Calculated properties

Formula, Space group, System, Theory, Remark, Result
clean (10-10)-oriented slab of wurtzite ZnO, -, "ligand transfer O* + COCl2 → O-COCl* + Cl*, which hands Cl to a top Zn atom (originally bonded to 3 O), 1.34 nm² slab cell", r2SCAN+rVV10, -, "r(Cl-Zn) at the TS, bond formed 3.62 Å; r(C-O) at the TS, bond formed 2.13 Å; r(C-Cl) at the TS, bond broken 1.75 Å; lower bound on the barrier's imaginary frequency along the reaction coordinate at the transition state 137 cm^-1"
(101)-oriented SiO2 in the alpha-cristobalite phase with 4.9 surface F atoms per nm², -, "etch step (*O)3SiF + H(g) → (*O)2SiHF + *O• (H• breaking the Si-O back bond, from the Si side), A_cell = 1.63 nm²", HSE06-D3(BJ)//r2SCAN+rVV10 with a ωB97M-V cluster correction, not checked against measurements, reactant adsorption energy (negative if bound) 0.00 eV; reaction energy from separated reactants to product 1.90 eV
"non-crystalline HfO2 with 6.7 OH groups per square nanometre and Ru(EtCp) grafted onto O by reaction of 1,1′-diethylruthenocene with a surface O-H group (EtCpH eliminated)", -, "reaction Ru(EtCp)* + H2 → RuH* + EtCpH, in-plane cell area 1.19 nm²", rev-vdW-DF2//r2SCAN+rVV10, "not checked against measurements; from a constrained structure, not a true saddle; one patch of a glass that a learned potential made", saddle-point energy relative to the isolated reactants 0.90 eV
interstitial H in amorphous In-Ga-Zn oxide (In:Ga:Zn = 4:1:1), -, mean over samples, HSE06, "a learned potential made the glass; not checked against measurements; the RPA puts such levels lower in energy; some of its traps are shallow in r2SCAN, and may ionise in a larger cell", "+1/-1 transition level depth below the conduction band edge, from the global-minimum site of each charge state -0.81 eV"
"h-BN-like Al0.75Sc0.25N with 16.7% Y substitution on the cation sublattice, layers constrained to be planar", -, "pinned to the wurtzite polymorph's (0001) surface mesh, biaxial in-plane strain of 0%, cation disorder from a single Al28Sc12Y8N48 SQS", HSE06 on r2SCAN+rVV10 geometries, not checked against measurements, ΔE vs. wurtzite film 232.9 meV per formula unit
non-crystalline In–Ga–Zn oxide with [In]:[Ga]:[Zn] = 1:1:4, -, "O atom (neighbours Zn at 1.93 Å (which has 4 O), Zn at 1.97 Å (4 O), In at 2.04 Å (5 O); 2.77 Å from the defect) at interstitial H (charge -1; as H on metal; nearest metals Zn at 1.6 Å, Zn at 2.0 Å, Zn at 2.5 Å, Zn at 2.7 Å and Zn at 3.1 Å)", r2SCAN, "not checked against measurements; a learned potential made the glass; usually not the lowest form at this charge; without the cell's charged background, about 0.2 eV higher per unit of positive charge; with the core hole its sign may differ", initial-state O 1s binding energy relative to the average for oxygen in the defect-free film -0.58 eV; initial-state O 1s core-level shift (CLS) from the same atom's binding energy in the pristine structure -0.79 eV
reaction Ni(iPr-dad)* + O* → Ni(CH3CH(CH3)NCHCHNC(CH3)CH3)* + OH* on Ni(111), -, "iPr-dad: 1,4-diisopropyl-1,4-diazabutadiene", harmonic transition-state theory on r2SCAN+rVV10//rev-vdW-DF2, the same calculation in rev-vdW-DF2 missed its lab check on barriers, log10 of the forward reaction rate per site in s⁻¹ at unit coverages and 200 °C 6.9; log10 of the forward reaction rate per site in s⁻¹ at unit coverages and 300 °C 8.0; log10 of the forward reaction rate per site in s⁻¹ at unit coverages and 400 °C 8.8; log10 of the reverse reaction rate per site in s⁻¹ at unit coverages and 300 °C 5.3
Ru(0001) with one hcp-bound O atom per four top-layer Ru atoms (2×2 periodicity), -, "C atom (bonded to O and 2 C; one of 2 alike) of intact adsorbed acetylacetone (enol), adsorbed at an areal density of 0.99/nm²", RPBE ΔSCF on r2SCAN+rVV10 geometries, not checked against measurements, "core-level C 1s binding-energy shift (relative to C bonded to O and 2 C in gaseous Hacac, 1.25, 1.43 and 1.50 Å from its heavy neighbours, after adding the adsorbate-free surface's work function) -1.90 eV"
"aqueous cleavage of the Si-C bond of Si(OH)3-C≡CH (a cluster model of a low-k film, as made or after a plasma) by HF2⁻", -, "3 extra explicit H2O, [etchant] = 1 M, associative pathway", DLPNO-CCSD(T)/CBS//B3LYP-D4 plus ωB97M-V/SMD solvation, this method missed its lab check, G(product complex) − G(separated reactants) at 25 °C -60.6 kJ/mol
amorphous Al2O3 surface with an OH density of 7.2 nm⁻², -, "reaction [C6H6N]* + WF6 → F* + [C6H6N]WF5 at a full inhibitor layer of aniline (bound by aniline + OH* → C6H6N* + H2O; 4.5 per nm²), less one molecule per cell,, in-plane cell area 1.11 nm²", rev-vdW-DF2//r2SCAN+rVV10, not checked against measurements; one patch of a glass that a learned potential made; the slab has a lower form, reaction energy from the separated reactants to the separated products -0.19 eV
cyclo[C(O)CHCHCHCHCHCHCH]_ad + O_ad → cyclo[C(O)CCHCHCHCHCHCH]_ad + OH_ad on the (111) surface of Cu, -, -, harmonic transition-state theory on optB88-vdW//rev-vdW-DF2, the same calculation in rev-vdW-DF2 missed its lab check on barriers, log10 of the forward reaction rate per site in s⁻¹ at unit coverages and 200 °C 2.8; log10 of the forward reaction rate per site in s⁻¹ at unit coverages and 300 °C 4.7; log10 of the forward reaction rate per site in s⁻¹ at unit coverages and 400 °C 6.0; log10 of the reverse reaction rate per site in s⁻¹ at unit coverages and 300 °C 5.8
"As dangling bond (backed by one Al, one Ga and one In) near the interface of Al2O3 on As-terminated In0.5Ga0.5As(001)", -, "1.0 Å into the In0.5Ga0.5As from interface 2, the lower As-terminated (001) face of In0.5Ga0.5As against Al2O3, total charge 0, reaction: As-H + H2O → As-OH + H2", r2SCAN, "one path at one site in one model; an end point may not be fully relaxed; the end is hardly a minimum; more than one step, with one saddle converged; the path dips below its start; only H's modes are counted, with one too many at the saddle; not checked against measurements", "forward-barrier shift from zero-point motion with hydrogen -0.096 eV; ΔE_ZPE‡ (forward, D) -0.068 eV; change in reverse barrier height due to zero-point energy, H case 0.006 eV; ΔE_ZPE,rev (D) 0.004 eV; ZPE(final state) − ZPE(initial state), H isotope -0.102 eV; ZPE correction to the reaction energy (D) -0.072 eV"
single Nb adatom on bare Ti-terminated TiN(111), -, -, transition-state theory on rev-vdW-DF2, the same calculation in r2SCAN+rVV10 missed its lab check on barriers; the program warned about an electronic state, hop frequency per pathway in the easiest direction at 25 °C 1.2e+09 s⁻¹; hop frequency per pathway in the easiest direction at 100 °C 5.6e+09 s⁻¹; hop frequency per pathway in the easiest direction at 250 °C 3.2e+10 s⁻¹; hop frequency per pathway in the easiest direction at 400 °C 8.3e+10 s⁻¹
"nitrogen-on-oxygen substitutional defect in InGaZnO4 (amorphous, low density, 4.75 g/cm³)", -, "O site originally coordinated by two Ga (1.84, 2.02 Å), one In (2.25 Å) and one Zn (2.35 Å)", HSE06, "a learned potential made the glass; not checked against measurements, and a related check on crystals missed; the RPA puts such levels lower in energy; one site in one model", transition level ε(1−/1+) measured down from the CBM 0.92 eV
monoclinic zirconium dioxide, -, "Si_Zr center, net spin moment: 0 μB for charge 0, 1 μB for charge -1, metastable defect configuration for charge 0", r2SCAN, such energies were too low in their lab check, vertical photoionisation energy for electron release from charge state -1 2.26 eV
bare cobalt(0001), -, "reaction CoCp2 → C10H9Co* + H* (by C-H scission; CoCp2 = bis(cyclopentadienyl)cobalt) at a full inhibitor layer of aniline (bound by aniline → C6H6N* + ½ H2; 2.0 per nm²), less one molecule per cell,, in-plane cell area 1.47 nm²", rev-vdW-DF2//r2SCAN+rVV10, not checked against measurements; its electronic state is in doubt, "final-state energy with products adsorbed, relative to reactants at infinite separation -1.57 eV"
NiAl, Pm-3m, "Ru migration by the vacancy mechanism, on Ni's site, paired with a vacancy of Ni", optB86b-vdW on r2SCAN geometries, the same calculation in r2SCAN missed its lab check, activation energy for diffusion with a frozen-in vacancy concentration 3.26 eV
RuTi, Pm-3m, "Co_Ti center, rich conditions defined by equilibrium with the elemental solids or by vacancy formation energies falling to zero, other intermetallic or compound phases disregarded", RPBE on r2SCAN geometries, not checked against measurements, "Co impurity formation energy in the Ru-rich limit, referenced to bulk Co 0.56 eV; Co impurity formation energy in the Ti-rich limit, referenced to bulk Co 2.04 eV"
fcc Ir(100) with a thin melt-quenched IrO2 overlayer, -, "43 atoms/nm² layer, averaged over 2 samples, 118 Å² surface cell", r2SCAN, not checked against measurements; a learned potential made the layer, fraction of reflected electrons with conserved in-plane wavevector 0.20; interband reflection fraction for electrons 0.49
isolated system of one neutral nitrogen atom and one neutral magnesium atom, -, lowest-energy electronic state found, scalar-relativistic r2SCAN, -, HOMO level at 1.3 Å separation -4.97 eV; HOMO level at 1.4 Å separation -4.98 eV; HOMO level at 1.5 Å separation -5.13 eV; HOMO level at 1.6 Å separation -4.89 eV; HOMO level at 1.8 Å separation -4.48 eV; HOMO level at 2 Å separation -4.68 eV
the gas-phase ion-pair formation e⁻ + Ta(O)Me2 → Ta(O)Me⁺ + CH3⁻ + e⁻, -, -, B2GP-PLYP-D3(BJ)//ωB97X-D3(BJ), not checked against measurements, thermodynamic energy threshold E_thr at 0 K 10.58 eV
gaseous CH2FCHF⁺, -, "singlet, cation of: 1,2-difluoroethyl radical", ωB97X-D3(BJ), -, lowest net atomic charge on F from Hirshfeld population analysis -0.03 e; highest q_Hirshfeld among the F atoms 0.14 e; sum of Hirshfeld atomic charges in the CH group 0.52 e; sum of Hirshfeld atomic charges in the CH2 group 0.37 e
aqueous reaction HOOCCOOH + Zn(OH)(OIn(OH)2(H2O))(H2O)2 → In(OH)2(OC(O)(C(O)(OH)))(H2O) + Zn(OH)2(H2O)2, -, "1 mol dm⁻³ in pure water, undissociated forms, no explicit solvent", r2SCAN-D4/SMD//B3LYP-D4, checked against only a few measurements, Gibbs free energy change for the reaction at 25 °C 21.3 kJ/mol
gas-phase dissociative electron attachment e⁻ + SnCl3(SMe) → SnCl2(SMe)⁻ + Cl, -, -, PBE0-D3(BJ)//ωB97X-D3(BJ), not checked against measurements, thermodynamic energy threshold E_thr at 0 K -0.01 eV
the gas-phase dissociation RuCp(dmpd) → Ru(dmpd) + Cp, -, "dmpd: 2,4-dimethylpentadienyl", r2SCAN-D4//ωB97X-D3(BJ), not checked against measurements, D_0 5.21 eV
"process e⁻ + MoCl5(AsH3) → MoCl5⁻ + AsH3 (DEA, gas phase)", -, -, B2GP-PLYP-D3(BJ)//ωB97X-D3(BJ), not checked against measurements, thermodynamic energy threshold E_thr at 0 K -3.36 eV
amorphous Ta2O5 surface with an OH density of 4.7 nm⁻², -, "reaction O-H* + Hf(NMe2)4 → O-Hf(NMe2)3* + HNMe2 (Hf(NMe2)4 = tetrakis(dimethylamido)hafnium) at a full inhibitor layer of butanethiol (bound by BuSH + OH* → C4H9S* + H2O; 3.1 per nm²), less one molecule per cell,, in-plane cell area 1.27 nm², pressure of the gas 10 Pa", transition-state theory on optB88-vdW//r2SCAN+rVV10, not checked against measurements; an upper limit; one patch of a glass that a learned potential made; other bonds change too; the slab has a lower form; with estimated vibrations, "log10 of the net rate per site in s⁻¹ at 150 °C, ignoring competing reactions 4.1; log10 of the net rate per site in s⁻¹ at 250 °C, ignoring competing reactions 4.1; log10 of the net rate per site in s⁻¹ at 350 °C, ignoring competing reactions 4.0"
dissociation of SiIN(C(CH3)(NCH3))(CH3)* into SiN(C(CH3)(NCH3))(CH3)* and I* on Co/Si-terminated CoSi(100), -, -, optB88-vdW//rev-vdW-DF2, "the same calculation in rev-vdW-DF2 missed its lab check; an adsorbate has partly split; close to its periodic image, so may depend on the cell's size; the top lies below the separated reactants or products", transition-state energy relative to the adsorbed reactant 0.06 eV
MoSi2, I4/mmm, "free-standing 1.13 nm thick (110) film, 5 atomic layers, with 5.6 O atoms/nm² adsorbed in an ordered layer on the top face, 300 K, current along [1-1-1]", r2SCAN, not checked against measurements, ballistic Landauer conductance per width 3.64 G₀/nm; ballistic conductance per unit cross-sectional area 0.249 ×10¹⁵ S/m²; ballistic conductance per area normalized to the bulk value 1.84; conductivity relative to bulk at the same constant relaxation time 1.05; ballistic conductance ratio G/G_clean (same crystallographic direction) 0.793
MgO, Fm-3m, "in tension along [111], other stresses relaxed", r2SCAN, past the first instability in r2SCAN, E_strain at tensile strain ε = 32.5% 871.8 meV per atom; E_strain at tensile strain ε = 35% 985.7 meV per atom; E_strain at tensile strain ε = 37.5% 1102.5 meV per atom; E_strain at tensile strain ε = 40% 1221.4 meV per atom; E_strain at tensile strain ε = 42.5% 1341.7 meV per atom; E_strain at tensile strain ε = 45% 1463.0 meV per atom
"one Rh atom on free-standing monolayer 1H-MoS2 with a 21.8° tilt boundary of pentagons and heptagons, with S-S bonds", -, -, r2SCAN+rVV10, this method missed its lab check, "E_bind at the most favourable binding site, free-atom reference, positive when bound 6.46 eV; energy at the penetration transition state, referenced to the free atom -4.60 eV; energy relative to bulk Rh at its deepest site -0.67 eV; energy relative to bulk Rh at the transition state for passing through 1.19 eV; energy of the lowest-energy site referenced to the adatom on the pristine sheet -3.48 eV; ETS for penetration vs. adatom on the pristine sheet -1.61 eV"
"AlMe2(OiPr) adsorbed on Si(100)-(2×1), with one F on each dimer atom", -, molecularly adsorbed at 0.85 per nm², r2SCAN+rVV10, "at best metastable, as a reacted form is lower in r2SCAN+rVV10", "total Bader charge summed over the adsorbate atoms, net of nuclear charge 0.09 e; E_vac(after adsorption) − E_vac(before adsorption) -1.26 eV"